Relaxed structures from a DFT study of Be on Ga's site next to Ti on Ga's site in Ga2O3 (C2/m); on the Ga site with 4 O at a mean 1.84 Å and the Ga site with 6 O at a mean 2.00 Å

They can include metastable forms, forms that only their symmetry keeps from distorting, and reference structures, such as a clean host or a free molecule. Many lattices were held, and may come from another functional. Learned potentials proposed many of the starting structures, and made any amorphous part.

A supercell with the defect (1 Be, 66 Ga, 102 O and 1 Ti atoms, charge +1, net moment 1 μB), relaxed in HSE06:
170
Lattice="-3.3507 -4.5598 -11.2842 -1.3888 -12.1593 5.641 -10.8679 6.0797 -5.6454" pbc="T T T"
Ga -13.518 1.517 -15.271
O -13.066 -4.563 -13.479
O -13.062 -1.515 -13.501
O -13.064 1.526 -13.495
Ga -10.168 -3.015 -12.961
Ga -10.182 0.053 -12.942
O -9.195 -4.546 -12.654
O -9.201 -1.486 -12.663
Ga -13.408 -3.025 -12.355
Ga -13.411 -6.081 -12.332
Ga -13.408 -0.004 -12.34
O -5.388 -4.554 -11.661
O -11.518 -3.039 -11.664
O -11.503 -6.079 -11.612
O -11.526 0.011 -11.645
O -13.548 -7.562 -10.893
O -7.439 -6.076 -10.924
O -13.549 -4.598 -10.892
O -7.453 -3.037 -10.922
O -13.569 -1.532 -10.925
Ga -11.65 -7.651 -10.292
Ga -11.651 -4.511 -10.291
Ga -11.685 -10.646 -10.229
Ga -5.549 -6.078 -10.238
Ga -5.566 -3.04 -10.245
Ga -11.69 -1.519 -10.225
Ga -11.682 1.508 -10.229
O -9.777 -7.583 -9.902
O -3.637 -6.078 -9.918
O -9.778 -4.579 -9.902
O -9.781 -1.533 -9.92
O -9.779 1.51 -9.913
Ga -8.785 -9.114 -9.623
Ga -8.758 -6.081 -9.607
Ga -8.789 -3.047 -9.622
Ga -8.798 -0.013 -9.621
O -12.021 -12.155 -9.08
O -12.019 -9.1 -9.088
O -5.887 -7.599 -9.078
O -5.887 -4.553 -9.084
O -12.021 -3.064 -9.084
O -5.889 -1.514 -9.077
O -12.032 -0.012 -9.071
O -12.023 3.036 -9.088
O -11.929 -6.081 -8.926
O -8.27 -6.079 -7.851
O -8.344 -12.138 -7.845
O -8.366 -9.089 -7.844
O -8.362 -3.068 -7.844
O -8.345 -0.025 -7.847
Ga -5.448 -10.638 -7.302
Ga -11.551 -8.996 -7.31
Ga -5.45 -7.597 -7.298
Ga -5.445 -4.557 -7.305
Ga -11.548 -3.162 -7.308
Ga -5.44 -1.519 -7.303
Ga -11.564 -0.052 -7.297
Ga -11.565 3.018 -7.31
Be -11.467 -6.078 -7.058
O -4.458 -12.161 -7.001
O -10.606 -10.568 -7.02
O -4.452 -9.122 -6.999
O -10.636 -7.437 -7.017
O -4.45 -6.077 -7.015
O -10.634 -4.719 -7.012
O -4.431 -3.031 -7.028
O -10.602 -1.592 -7.013
O -10.589 1.488 -7.016
O -10.58 4.547 -7.026
Ga -8.681 -13.666 -6.697
Ga -8.694 -10.613 -6.692
Ga -8.723 -7.566 -6.697
Ga -8.718 -4.59 -6.695
Ga -2.541 -3.08 -6.659
Ga -8.688 -1.544 -6.689
Ga -8.675 1.5 -6.691
O -12.846 -6.077 -6.097
O -6.788 -13.676 -6.011
O -6.792 -10.63 -6.008
O -12.921 -9.084 -6.026
O -6.786 -7.602 -6.002
O -6.778 -4.551 -6.008
O -6.776 -1.523 -6.013
O -6.773 1.503 -6.014
O -8.849 -12.153 -5.28
O -8.85 -9.109 -5.284
O -8.822 -6.078 -5.275
O -2.703 -4.556 -5.273
O -8.839 -3.049 -5.282
O -2.693 -1.489 -5.299
O -8.836 -0.012 -5.278
O -8.83 3.034 -5.285
Ga -6.974 -12.152 -4.607
Ga -6.961 -9.105 -4.609
Ga -13.041 -7.611 -4.607
Ga -6.937 -6.081 -4.607
Ga -6.94 -3.049 -4.609
Ga -6.946 -0.007 -4.597
Ga -6.942 3.041 -4.599
O -5.036 -15.204 -4.272
O -5.053 -12.156 -4.276
O -5.038 -9.108 -4.264
O -11.15 -7.609 -4.273
O -5.024 -6.078 -4.269
O -11.145 -4.556 -4.26
O -5.019 -3.032 -4.283
O -11.159 -1.521 -4.257
O -5.027 0.001 -4.288
O -11.158 1.517 -4.264
Ga -4.08 -13.683 -4.042
Ga -4.081 -10.629 -4.04
Ga -10.174 -9.135 -3.977
Ga -4.039 -7.593 -3.977
Ga -10.167 -6.087 -3.992
Ga -4.047 -4.556 -3.974
Ga -10.161 -3.035 -3.973
Ga -4.038 -1.513 -3.984
Ga -10.17 -0.001 -3.976
Ga -10.172 3.04 -3.992
O -7.279 -10.637 -3.437
O -7.282 -7.599 -3.434
O -7.275 -4.56 -3.442
O -7.282 -1.526 -3.436
O -7.28 1.521 -3.446
O -3.595 -13.632 -2.24
O -3.594 -10.685 -2.239
O -9.718 -9.14 -2.206
O -3.583 -7.604 -2.202
O -9.716 -6.095 -2.215
O -3.587 -4.555 -2.202
O -9.712 -3.04 -2.192
O -3.585 -1.512 -2.212
O -3.595 1.53 -2.212
Ga -6.83 -10.642 -1.665
Ga -6.82 -7.606 -1.664
Ga -6.81 -4.564 -1.676
Ga -6.819 -1.514 -1.662
O -5.789 -12.161 -1.382
O -5.818 -9.134 -1.383
O -5.832 -6.086 -1.371
O -11.968 -4.559 -1.371
O -5.839 -3.037 -1.364
Ti -3.827 -12.159 -1.113
Ga -10.054 -7.617 -1.057
Ga -10.053 -4.583 -1.073
Ga -3.927 0.006 -1.051
Ga -3.928 -9.079 -1.014
Ga -3.923 -6.07 -1.046
Ga -3.922 -3.032 -1.046
O -2.049 -9.154 -0.376
O -8.163 -7.609 -0.369
O -2.04 -6.094 -0.355
O -8.164 -4.562 -0.382
O -2.036 -3.043 -0.364
O -4.082 -10.67 0.342
O -4.092 -7.605 0.371
O -10.216 -6.07 0.357
O -4.094 -4.557 0.367
Ga -2.169 -10.634 1.035
Ga -2.198 -7.593 1.055
Ga -2.201 -4.556 1.051
O -6.411 -9.12 1.354
O -6.423 -6.072 1.362
Ga -5.43 -10.64 1.654
Ga -5.441 -7.593 1.665
O -2.519 -12.16 2.176
O -2.545 -9.123 2.197
O -2.551 -6.077 2.21
Ga -2.083 -12.167 3.966
Ga -2.096 -9.122 3.973
